First-principles data

At the HSE06 level, Ca4Al6O12S in I-43m shows a calculated minimum direct band gap of 4.95 eV.

According to r2SCAN+rVV10, BaSb2Sn in I4/mcm, #140 has a total magnetic moment per atom of 0.0 Bohr magnetons per atom.

At the r2SCAN level, Mn2NiTe4 in Fd-3m, #227 shows a calculated bandgap of 0.0 eV.

At the r2SCAN level, NaO3 in Imm2, #44 shows a total magnetic moment per atom of 0.0 Bohr magnetons per atom.

At the the bands' velocities (r2SCAN, with PBEsol's spin-orbit correction) level, Au4In3Pb3 in P3m1, #156 shows a r²SCAN intraband plasma frequency with spin-orbit coupling correction, if any of 4.69 eV.

At the r2SCAN+rVV10 level, Cu2RbSe4Ta in Ama2, #40 shows a lowest optical phonon frequency at Γ of 37 1/cm, an ω_max(Γ) with LO–TO splitting of 297 1/cm and a 1/ε∞ − 1/ε_0 of 0.0549.

At the isotropic Eliashberg theory in PBEsol, with spin-orbit coupling level, cubic Laves phase HfW2 shows an isotropic Eliashberg Tc with SOC of 0.0 K.

At the r2SCAN level, the (102) face of Cu2Ga7Rh in P4/mnc, #128 shows a WF of 4.3 eV.

According to HSE06, on the structure from r2SCAN+rVV10, chalcopyrite As2BeSi has an ε∞ (HSE06) of 9.29.

At the r2SCAN+rVV10 level, P2-type CoNaO2 shows a V/N of 9 Å3/atom.

According to r2SCANh, Bi4O7 in P-1, #2 has an enthalpy of formation of -1.1 eV per atom.

According to r2SCAN, ZnSnSbP in Cc has a r2SCAN electron-phonon coupling constant λ at a doping of 0.1 holes per atom of 0.41, a r2SCAN ωln for hole doping of 0.1 per atom of 12.0 meV, a r2SCAN-based critical temperature for superconductivity in anisotropic theory under p-type doping of 0.1 holes per atom of 0.5 K and a r2SCAN Tc for p-type doping of 0.1 holes per atom of 0.5 K.